Crystal	Symmetry	Method	Calculated smallest direct gap [eV]	experimental value
cubic indium fluoride	Pm-3m, cubic	PBE0	7.216	InF3 (R-3c): band gap = 8.2 eV